With vdW-DF-C09, we obtain for C5H5NO3S (P21/c) (at 2 GPa) (remark: doubtful) a hole effective mass (harmonic mean over directions) of 8.617 m0.
With HSE06, we obtain for O₂Pb (No. 141) ((100) in-plane biaxial strain of +3%) an E_strain of 17.12 meV/atom and an average in-plane normal stress (+ tensile, − compressive) of 5.372 GPa.
With HSE06, we obtain for ordered Rb₀.₅Cs₀.₅ScS₂ (No. 187) a computed minimum direct energy gap of 3.638 eV.
With rev-vdW-DF2, we obtain for Br₂IV (No. 40) (parallel (FM) spin order) a unit-cell parameter a of 6.223 Å, a b-axis length of 6.510 Å, a cell parameter along the c axis of 11.77 Å, a volumetric mass density of 4.704 g/cm3 and an avg. NN distance r_NN of 2.579 Å.
Calculations on Co2Pt2Cu3 (C2/m) with r²SCAN yield a net spin moment of 0.63 Bohr magnetons per atom.
With PET-MAD-S 1.6 (machine-learned potential), we obtain for BiPTe (No. 62) a G_VRH of 18.33 GPa, a Hill Young's modulus E_H of 44.24 GPa, a Hill-averaged Poisson ratio of 0.207, a longitudinal wave velocity of the polycrystalline aggregate of 2.684 km s⁻¹, a S-wave velocity of the polycrystalline material of 1.632 km s⁻¹ and a θ_D from elastic constants of 173.6 K.
With PBEsol, we obtain for CSc₃Zn (No. 63) an enthalpy of formation of -0.41 eV per atom.
With WC, we obtain for Cs₂Cu₂Te₄Zr (No. 21) ((001) in-plane biaxial strain of -0.75%) a computed minimum direct energy gap of 1.609 eV.
With r2SCAN+rVV10, we obtain for BaB2F8 (P-3m1) (on the lattice of SrB2F8) a computed minimum direct energy gap of 8.916 eV.
With LAK, we obtain for O₄TaTi (No. 119) ((001) in-plane biaxial strain of +1.6%) a net spin moment of 0.14 Bohr magnetons per atom.
With HSE06, we obtain for HgNa₂S₂SnTe₂ (No. 42) (uniaxial strain ε = +1% along [001]) a computed band gap E_g of 0.69 eV.
With HSE06, we obtain for Mo₂Se₂Te₄V (No. 156) ((0001) biaxial strain, ε_∥ = +2%, ε_⊥ = 0) a maximum atom-resolved spin moment of 1.430 μ_B.